{"compound": "Al2InB3N6", "space_group": "Cm, monoclinic", "method": "DFT-PBE", "remark": "doubtful: it includes the strain energy of another functional's geometry", "ΔE_f [eV atom⁻¹]": -0.69}
{"compound": "InGaAlAs3", "space_group": "P3m1", "method": "DFT-PBEsol", "unit-cell edge length a [angstrom]": 4.114, "c lattice constant [angstrom]": 10.08, "crystal density [g/cm3]": 4.904, "mean NN distance [angstrom]": 2.483, "minimum interatomic distance [angstrom]": 2.454}
{"compound": "ordered ZnS0.4Se0.2Te0.4", "space_group": "Imm2, orthorhombic", "method": "Stillinger-Weber (force field)", "lowest optical phonon frequency at Γ (imaginary shown as negative) [cm^-1]": 46.86}
{"compound": "phenacite-type germanium(IV) nitride", "system": "neutral interstitial H (H_{i}), calculated in a cell of 28 atoms", "method": "hybrid DFT (HSE06)", "theoretical widest band gap in the vicinity of the Fermi level [eV]": 3.016, "theoretical HOMO-LUMO energy gap ΔE_HL [eV]": 0.000}
{"compound": "CrCo", "space_group": "P4/mmm", "system": "(110) surface, 6.9 Å film", "method": "DFT-PBEsol", "remark": "doubtful", "workfunction [eV]": 4.77}
{"compound": "Pb3SSeTe", "space_group": "P3m1", "system": "(11-20) surface, 8.9 Å film", "method": "DFT-PBE", "theoretical energy gap [eV]": 1.20}
{"compound": "(110) HfSnS4 surface", "space_group": "I4_1/a, tetragonal", "system": "film 8.8 angstroms in thickness", "method": "PBE0@PBE", "electron affinity χ [eV]": 4.50}
{"compound": "2H-tungsten diselenide", "space_group": "P6_3/mmc, hexagonal", "system": "Sb on the W site (Sb_{W}), 1 out of 8", "method": "DFT-PBE", "remark": "doubtful", "total magnetization of the cell [μ_B]": 0.488, "maximum local spin moment [μ_B]": 0.143}
{"compound": "ordered Zr0.5Ti0.5N", "space_group": "P2/m, monoclinic", "system": "O on the N site (O_{N}) (next to 2 Ti and 4 Zr), 1 out of 16", "method": "DFT-PBEsol", "average DOS within approximately ±0.4 eV of the Fermi level [states/eV per atom]": 0.369}
{"compound": "CoNiCuAl3", "space_group": "C2, monoclinic", "method": "DFT-PBEsol", "unit-cell edge length a [angstrom]": 4.091, "unit-cell parameter b [angstrom]": 12.32, "c lattice constant [angstrom]": 2.841}
{"compound": "manganese metastannate (MnSnO3)", "space_group": "R32, rhombohedral", "method": "DFT-PBEsol", "remark": "not the ground state", "net magnetization [μB per atom]": 0.99}
{"compound": "ordered Bi2S1.5Se1.5", "space_group": "Pm, monoclinic", "method": "DFT (LDA)", "theoretical energy gap [eV]": 1.01}
{"compound": "C15 SrIr2", "system": "Ag on the Ir site (Ag_{Ir}), 1 out of 16", "method": "vdW-DF-cx", "remark": "doubtful: it includes the strain energy of another functional's geometry", "substitution energy [eV]": -0.08}
{"compound": "NaMg4LaBi4", "space_group": "P2/m, monoclinic", "method": "DFT-PBEsol", "bulk modulus B [GPa]": 36}
{"compound": "(0001) HfZr2S6 surface", "space_group": "P-3m1, trigonal", "system": "film 8.7 angstroms in thickness", "method": "rVV10", "electron affinity χ [eV]": 4.89}
{"compound": "HfO2", "space_group": "P-3m1", "system": "sheet, 3 layers", "method": "PBE+D3(BJ)", "electron affinity χ [eV]": 3.16, "experiment": "HfO2 (phase not stated): electron affinity 2.7 eV"}